{"formula": "YNi2Ge2", "sg": "I4/mmm", "case": "dilute B solute on Ge's site", "xc": "DFT-r2SCAN", "remark": "with a chemical potential of -0.95 eV for the replaced atom", "solution energy relative to the elemental solute [eV]": -0.15}
{"formula": "black P", "sg": "Cmce", "case": "dilute Si solute", "xc": "r2SCAN+rVV10", "remark": "it replaces P", "solution energy relative to the elemental solute [eV]": 0.69, "heat of solution ΔH_sol at the solubility limit [eV]": 1.21, "misfit volume ΔV [Å³ per solute atom]": 0.2}
{"formula": "Nb6Zn7", "sg": "R-3m", "case": "dilute Si solute", "xc": "DFT-r2SCAN", "remark": "it replaces Zn; with a chemical potential of -0.38 eV for the replaced atom", "solution energy relative to the elemental solute [eV]": -1.33}
{"formula": "cubic Laves phase Co2Ti", "case": "dilute P impurity", "xc": "DFT-r2SCAN", "remark": "it replaces Co; with a chemical potential of 0.0 eV for the replaced atom", "solution energy relative to the elemental solute [eV]": -1.61}